DFT results

Calculations on HfI4 adsorbed on non-crystalline SiO2 with 4.1 surface OH groups per square nanometer (lateral cell area: 1.45 nm²) with r2SCAN+rVV10 (remark: one patch of a glass that a learned potential made; the reference surface relaxed to a lower form; the slab has a lower form) yield a change in the surface-normal dipole moment per cell on adsorption, positive if its positive end is on the vacuum side of -0.73 e Å, a ΔZPE for adsorption of 0.01 eV and a harmonic-limit adsorption entropy at 250 °C, 1 bar of -208 J/(mol K).

Calculations on bis(cyclopentadienyl)dihydridomolybdenum adsorbed on bare Ru(0001) slab (lateral cell area: 1.01 nm²) with r2SCAN+rVV10 (remark: crowded by its periodic images; the adsorbed molecule has a nearly broken bond) yield a change in the surface-normal dipole moment per cell on adsorption, positive if its positive end is on the vacuum side of 0.88 e Å, an adsorption-induced change in work function, ΔW of -1.61 eV, a ΔZPE for adsorption of -0.17 eV and a harmonic-limit adsorption entropy at 250 °C, 1 bar of -194 J/(mol K).

Calculations on NH3 adsorbed on a full inhibitor layer of acetic acid (bound by AcOH → C2H3O2* + ½ H2; 6.7 per nm²) on bare Cu(111) slab (lateral cell area: 1.48 nm²) with r2SCAN+rVV10 (remark: includes a rearrangement of the surface) yield a change in the surface-normal dipole moment per cell on adsorption, positive if its positive end is on the vacuum side of 0.15 e Å, an adsorption-induced change in work function, ΔW of -0.18 eV, a ΔZPE for adsorption of 0.16 eV and a harmonic-limit adsorption entropy at 250 °C, 1 bar of -165 J/(mol K).

Calculations on aniline adsorbed on pristine amorphous HfO2 (lateral cell area: 1.19 nm²) with r2SCAN+rVV10 (remark: one patch of a glass that a learned potential made) yield a change in the surface-normal dipole moment per cell on adsorption, positive if its positive end is on the vacuum side of 0.37 e Å, a ΔZPE for adsorption of 0.08 eV and a harmonic-limit adsorption entropy at 250 °C, 1 bar of -192 J/(mol K).

Calculations on methoxo(methyl)bis(methylcyclopentadienyl)hafnium adsorbed on non-crystalline Al2O3 with 7.2 surface OH groups per square nanometer (lateral cell area: 2.22 nm²) with r2SCAN+rVV10 (remark: includes a rearrangement of the surface; one patch of a glass that a learned potential made; the slab has a lower form) yield a change in the surface-normal dipole moment per cell on adsorption, positive if its positive end is on the vacuum side of 0.35 e Å, a ΔZPE for adsorption of 0.17 eV and a harmonic-limit adsorption entropy at 250 °C, 1 bar of -284 J/(mol K).